Calculated properties

formula; case; method; remark; change in E_ads with respect to the pristine surface (positive = less strongly bound) [eV]
SiHCl₃ adsorbed on Si-terminated IrSi(011) (axes b < a < c) with 19.1 Ir per nm² adsorbed beforehand; surface cell area 1.57 nm²; rev-vdW-DF2; "this method missed its lab check on clean surfaces; the surface itself rearranges; it may split as it lands; it binds differently on the clean surface"; -0.24
CO-precovered Ru(101̄5) (8.9 CO per nm²) with adsorbed HCOOH; surface cell area 1.35 nm²; optB88-vdW//rev-vdW-DF2; "the same calculation in rev-vdW-DF2 missed its lab check on clean surfaces; the layer rearranges into a higher form than its reference, and a lower one may exist; an adsorbed state may be short-lived; the search may have missed a lower arrangement of the layer"; 0.41
Al(CH3CH(CH2)CH3)3 adsorbed on Al/Sc-terminated Al3Sc(111) precovered with 6.9 Br per nm²; surface cell area 2.03 nm²; RPBE//rev-vdW-DF2; "the same calculation in rev-vdW-DF2 missed its lab check on clean surfaces; it binds differently on the clean surface"; 0.26
SiH₂I on the Si-terminated tetragonal WSi₂(112) surface at an initial F coverage of 14.5 atoms/nm²; surface cell area 1.24 nm²; r2SCAN+rVV10//rev-vdW-DF2; "the same calculation in rev-vdW-DF2 missed its lab check on clean surfaces; the surface itself rearranges; the layer rearranges into a lower form than its reference; an adsorbed state may be short-lived; the layer has a lower arrangement that the search missed; may include a further rebuilding of the surface"; 1.27